Computed values

r2SCAN meta-GGA run on Ni₂PdIn (P4/mmm, #123), at the lattice parameters of Ni₂AuIn finished: density of states within about 0.2 eV of the Fermi level = 0.774 states/eV per atom, spin polarisation near the Fermi level = -59.91 %, largest spin moment on one atom = 0.432 μB
DFT-LDA run on V₄PdSi₅ (P4/mmm, #123) finished: density of states within about 0.2 eV of the Fermi level = 0.923 states/eV per atom
mBEEF run on Ga₃PSb₂ (P3m1, #156) (remark: doubtful: the cell may not be fully relaxed) finished: density of states within about 0.2 eV of the Fermi level = 0.027 states/eV per atom
SCAN run on VGeP (I4mm) finished: density of states within about 0.2 eV of the Fermi level = 0.404 states/eV per atom, mean Fermi velocity = 3.138 10⁵ m/s
r2SCAN meta-GGA run on PtAg (P3̄m1, #164) finished: density of states within about 0.2 eV of the Fermi level = 0.571 states/eV per atom, mean Fermi velocity = 6.319 10⁵ m/s, Drude plasma energy (mean over directions) = 6.787 eV, Drude plasma energy (in the basal plane) = 7.370 eV, Drude plasma energy (along c) = 5.438 eV, resistivity times mean free path, ρλ (mean over directions) = 8.634 10⁻¹⁶ Ω m²
r²SCAN+SOC run on LuPtP (P6̄m2, #187) finished: density of states within about 0.2 eV of the Fermi level = 0.333 states/eV per atom, mean Fermi velocity = 6.290 10⁵ m/s
N12 run on TiMo₇ (P4/mmm, #123) finished: density of states within about 0.2 eV of the Fermi level = 0.533 states/eV per atom
GGA-PBEsol run on SrTiSb (I4/mmm), +0.5% biaxial strain in the (110) plane finished: density of states within about 0.2 eV of the Fermi level = 1.050 states/eV per atom, energy relative to the unstrained cell = 0.409 meV/atom, mean in-plane stress, positive in tension = 0.502 GPa
optB86b-vdW run on La₂PtNiN (P4/mmm, #123) finished: density of states within about 0.2 eV of the Fermi level = 0.793 states/eV per atom
DFT-LDA run on WNi₃ (P6₃/mmc, #194) finished: density of states within about 0.2 eV of the Fermi level = 0.962 states/eV per atom
HSE06 hybrid DFT run on Ga₃AlN₃As (P3m1, #156) finished: density of states within about 0.2 eV of the Fermi level = 0.045 states/eV per atom
GGA-PBEsol run on CoCrF₆ (R3̄, #148) (remark: not the ground state) finished: density of states within about 0.2 eV of the Fermi level = 1.456 states/eV per atom, spin polarisation near the Fermi level = 14.61 %, shear modulus (Hill average) = 35.60 GPa, Young's modulus (Hill average) = 76.27 GPa, elastic constant C11 = 65.52 GPa, elastic constant C12 = -15.41 GPa
HSE12s run on ZrTi₃O₂S₂ (P3m1, #156), at the lattice parameters of ZrTi₃C₂S₂ finished: density of states within about 0.2 eV of the Fermi level = 0.550 states/eV per atom
r²SCAN+rVV10 run on GeSe₂ (germanium diselenide) (P6₃mc, #186) finished: density of states within about 0.2 eV of the Fermi level = 0.199 states/eV per atom
GGA-PBEsol run on Ge2SiC (P-4m2), +2.25% uniaxial strain along [110], other dimensions held finished: density of states within about 0.2 eV of the Fermi level = 0.068 states/eV per atom, energy relative to the unstrained cell = 4.553 meV/atom, uniaxial stress, positive in tension = 4.030 GPa
GGA-PBEsol run on RhPdZnAl (P4mm, #99), +3% axial strain along [110] at fixed cross-section finished: density of states within about 0.2 eV of the Fermi level = 0.300 states/eV per atom, mean Fermi velocity = 6.041 10⁵ m/s, energy relative to the unstrained cell = 11.16 meV/atom, uniaxial stress, positive in tension = 8.457 GPa
DFT-LDA run on IrCuPt₄ (I422, #97) finished: density of states within about 0.2 eV of the Fermi level = 1.222 states/eV per atom
N12 run on Hf₂CuGe (P4/mmm, #123) finished: density of states within about 0.2 eV of the Fermi level = 0.704 states/eV per atom, mean Fermi velocity = 3.319 10⁵ m/s
DFT-LDA run on YLaRu2Sn2 (P4mm), on the lattice of CaLaRu2Sn2 finished: density of states within about 0.2 eV of the Fermi level = 0.743 states/eV per atom
r2SCAN meta-GGA run on AuGeAs₂ (C2/m, #12), +3% (100) biaxial strain finished: density of states within about 0.2 eV of the Fermi level = 0.295 states/eV per atom, mean Fermi velocity = 9.243 10⁵ m/s, energy relative to the unstrained cell = 15.80 meV/atom, mean in-plane stress, positive in tension = 3.933 GPa
WC run on HfRhNiCu (Pmmm) finished: density of states within about 0.2 eV of the Fermi level = 0.295 states/eV per atom, mean Fermi velocity = 2.886 10⁵ m/s
HSE06 hybrid DFT run on Sr₂NiAl (R3m, #160) finished: density of states within about 0.2 eV of the Fermi level = 0.697 states/eV per atom, mean Fermi velocity = 4.623 10⁵ m/s
optB86b-vdW run on La₂TaNb₃Au₄ (C222, #21) finished: density of states within about 0.2 eV of the Fermi level = 1.327 states/eV per atom
GGA-PBEsol run on In₂S (indium(I) sulfide) (P3̄m1, #164) finished: density of states within about 0.2 eV of the Fermi level = 0.304 states/eV per atom, mean Fermi velocity = 8.798 10⁵ m/s
DFT-LDA run on ZrTiBSe (P6̄m2, #187), at the lattice parameters of ZrTiCSe finished: density of states within about 0.2 eV of the Fermi level = 0.511 states/eV per atom
DFT-LDA run on In₄PNSb₂ (Amm2, #38) finished: density of states within about 0.2 eV of the Fermi level = 0.328 states/eV per atom
r2SCAN meta-GGA run on Sr₃Ga₄ (Immm, #71) finished: density of states within about 0.2 eV of the Fermi level = 0.608 states/eV per atom
GGA-PBEsol run on TaZr₂MoP₄ (Pmm2, #25) finished: density of states within about 0.2 eV of the Fermi level = 0.675 states/eV per atom, shear modulus (Hill average) = 93.03 GPa, Young's modulus (Hill average) = 237.1 GPa, Poisson's ratio (Hill average) = 0.274, longitudinal speed of sound in a polycrystal = 6.369 km/s, transverse speed of sound in a polycrystal = 3.553 km/s
GGA-PBEsol run on W2IrPt (I4/mmm) finished: density of states within about 0.2 eV of the Fermi level = 0.594 states/eV per atom, mean Fermi velocity = 5.169 10⁵ m/s, shear modulus (Hill average) = 195.6 GPa, Young's modulus (Hill average) = 494.0 GPa, Drude plasma energy (mean over directions) = 6.528 eV, Drude plasma energy (in the basal plane) = 7.030 eV
DFT-LDA run on LaPdCu₂ (R3m, #160) finished: density of states within about 0.2 eV of the Fermi level = 0.515 states/eV per atom, mean Fermi velocity = 4.145 10⁵ m/s
WC run on La₃RhAl₃Ge₂ (P6̄2m, #189) finished: density of states within about 0.2 eV of the Fermi level = 0.383 states/eV per atom
r2SCAN meta-GGA run on Nb₂CuCS₂ (P3m1, #156), at 10 GPa finished: density of states within about 0.2 eV of the Fermi level = 0.245 states/eV per atom